Calculated properties

[r2SCAN meta-GGA] V3W2Re2Os2Al (I4/mmm), (102) surface: surface energy per unit area = 3.48 J m⁻²
[r2SCAN meta-GGA] PtZn₃ (110) (Pm3̄n): surface energy per unit area = 1.28 J m⁻²